Calculated properties

r2SCAN with HSE06 band edges run on NZP-type BaZr4(PO4)6, Zr antisite on the Ba site (remark: further charges may be stable) finished: number of unpaired electrons in the +2 charge state = 0.00, number of unpaired electrons in the +1 charge state = 1, number of unpaired electrons in the 0 charge state = 2, number of unpaired electrons in the -1 charge state = 3